K2Sn2O3 (space group I2_13)
functional: r²SCAN
optical dielectric constant: 4.59
min. optical phonon freq.: 79 cm^-1
highest Γ-point phonon frequency including LO–TO splitting: 701 cm^-1
K vibrational wavenumber (in phase with its own images): 130 cm^-1

CaMgSn (space group Pnma)
functional: r²SCAN+rVV10
calculated E_g: 0.00 eV

LuZn12 (space group I4/mmm)
functional: PBEsol
fully quasi-harmonic average linear thermal expansivity at room temperature using the PBEsol functional: 23.3 ppm/K
fraction of the positive thermal expansion canceled by negative-Grüneisen modes at room temperature (PBEsol): 0.0 %
bulk modulus at 0 K times the square of the mean linear thermal expansion coefficient at room temperature (PBEsol): 39.3 J/(m³ K²)

ScNb2B4C (space group R-3m)
functional: r²SCAN
mean atomic volume: 10.0 Å³/atom